Crystal  Space group  Case  Method  Formation energy of the defect with the Fermi level at mid-gap, under growth conditions that favour it [eV]
wurtzite magnesium telluride  P6_3mc, No. 186  H interstitial defect (H_i)  the study of a defect (r²SCAN+rVV10, against HSE06's band edges)  1.89